## monoclinic Au2Cu2Cd2Pd [Pm], (2+2) SL
PET-MAD-S 1.6 (machine-learned potential) results
B_0: 102 GPa

## hexagonal ordered AgAl0.5Ga0.5O2 [P-6m2], (2+2) SL
MACE-MPA-0 (machine-learned potential) results
B_0: 148 GPa

## orthorhombic Er2B3C2 [Cmmm]
SevenNet-0 (machine-learned potential) results
B_0: 131 GPa

## Fe2Co4ZnSi [P4/mmm], 1 + 1 superlattice
DFT (r2SCAN) results
B_0: 211 GPa

## tetragonal CoWTiNb [P4mm]
PET-OMat-S (machine-learned potential) results
B_0: 184 GPa

## rhombohedral CsBrCl2 [R-3m]
SevenNet-l3i5 (machine-learned potential) results
B_0: 9 GPa

## monoclinic ScRbSeS [Pm], (1+1) SL
PET-OMAD-S (machine-learned potential) results
B_0: 45 GPa

## trigonal SnInAu2 [P-3m1], (2+2) SL
DFT-PBEsol results
remark: doubtful: differences from other cells or methods may come from unequal k-meshes, smearings or other settings
B_0: 91 GPa

## tetragonal Pd2Zr2Gd [I4/mmm]
PET-OMat-S (machine-learned potential) results
B_0: 98 GPa

## orthorhombic AgYMgLi [Pmm2], (2+2) SL
PET-OMAD-S (machine-learned potential) results
B_0: 46 GPa

## tetragonal PtCo3 [P4/mmm]
DFT-PBEsol results
B_0: 247 GPa

## CoIn2 [I4/mcm]
DFT (r2SCAN) results
remark: doubtful
B_0: 101 GPa

## rhombohedral SmLiTeSe [R-3m], (2+2) SL
PET-OMat-S (machine-learned potential) results
B_0: 35 GPa

## tetragonal ZnCo2Mn2Hf [P-4m2], (2+2) SL
DFT (r2SCAN) results
remark: doubtful
B_0: 61 GPa

## orthorhombic CdPb2Se3 [Immm]
DFT-PBEsol results
B_0: 58 GPa

## Cr4AlGa [P4/nmm], 2 + 2 superlattice
PET-OMat-S (machine-learned potential) results
B_0: 103 GPa

## monoclinic ordered Hg0.5Zn0.5S [Cm]
Stillinger-Weber (force field) results
B_0: 76 GPa

## MnPd2Pt2Ni3 [I4mm], 1 + 1 superlattice
PET-OMat-S (machine-learned potential) results
B_0: 156 GPa

## rhombohedral SnCeO4 [R-3m], (1+1) SL
DFT (r2SCAN) results
B_0: 203 GPa

## CuAgAs2S2 [Pmc21], 1 + 1 superlattice
PET-OMAD-S (machine-learned potential) results
B_0: 64 GPa

## orthorhombic Au5Ti [Cmmm]
PET-OMat-S (machine-learned potential) results
B_0: 131 GPa

## monoclinic V2MoTaC2 [Pm]
PET-OMat-S (machine-learned potential) results
B_0: 249 GPa

## TlRbLi2TeSe [P4mm], 1 + 1 superlattice
MACE-MPA-0 (machine-learned potential) results
B_0: 14 GPa

## tetragonal CoIrMo2 [I4/mmm]
DFT-PBEsol results
B_0: 310 GPa

## hexagonal CuBaSb [P6_3/mmc]
SOGGA results
B_0: 52 GPa

## ZrWSe4 [R3m], 2 + 2 superlattice
rVV10 results
B_0: 44 GPa

## KNaCu2Te2 [P-3m1]
PET-OMAD-S (machine-learned potential) results
B_0: 32 GPa

## Ga4AsPSb2 [R-3m], 2 + 2 superlattice
MACE-MPA-0 (machine-learned potential) results
B_0: 54 GPa

## MoWB [P4/mbm], 1 + 1 superlattice
PET-OMAD-S (machine-learned potential) results
B_0: 294 GPa

## tetragonal AlWMoNb [P4/mmm], (1+1) SL
PET-MAD-S 1.6 (machine-learned potential) results
B_0: 196 GPa

## Cs2BiSbTe4 [Pm], 1 + 1 superlattice
PET-OMat-S (machine-learned potential) results
B_0: 24 GPa

## CrMnAsP [Pm], 1 + 1 superlattice
SevenNet-0 (machine-learned potential) results
B_0: 130 GPa